Calculated properties

Crystal & Symmetry & Case & Theory & Remark & Result \\
\hline
IrSn & P-3m1 & Y substituting for Ir, 1 in 18 & DFT-r2SCAN & - & density of states within about 0.4 eV of the Fermi level 0.409 states/eV per atom \\
triclinic Cd2Li4Si2SeS5Te2 & P1 & - & DFT (LDA) & - & calculated band gap 1.55 eV \\
monoclinic InAl2Sn3Ba6 & Cm & - & PET-OMat-S (machine-learned potential) & - & bulk modulus 15 GPa \\
delafossite CuLaO2 & R-3m & point defect W_Cu, 1 of 8 replaced & DFT-PBEsol & - & substitution energy 3.25 eV \\
monoclinic InSb5Se4Te5 & Cm & - & r2SCAN+D3(BJ) & - & formation energy -0.23 eV per atom \\
orthorhombic Al3Ni3PtCo & Amm2 & - & DFT-r2SCAN & - & density of states within about 0.4 eV of the Fermi level 0.648 states/eV per atom \\
orthorhombic AlIn2BP4 & Amm2 & point defect Ga_Al, 1 of 4 replaced & DFT (LDA) & doubtful: it includes the strain energy of another functional's geometry & substitution energy 0.45 eV \\
tetragonal Cu4MgCa2 & I4/mcm & - & DFT-r2SCAN & - & density of states within about 0.4 eV of the Fermi level 0.427 states/eV per atom \\
AgCu & Cmmm & (001) surface, 12.4 Å film & DFT-r2SCAN & - & work function 4.12 eV \\
monoclinic Pd3RuGe4 & Pm & - & DFT-HSE06 & doubtful: it includes the strain energy of another functional's geometry & formation energy -0.54 eV per atom \\
tetragonal Al3Au4Sr2Ge & P-4m2 & point defect Ga_Ge, 1 of 4 replaced & DFT-PBEsol & - & density of states within about 0.4 eV of the Fermi level 0.418 states/eV per atom \\
tetragonal Al2Ga3N2P3 & I-4m2 & - & MACE-MPA-0 (machine-learned potential) & - & formation energy -0.50 eV per atom \\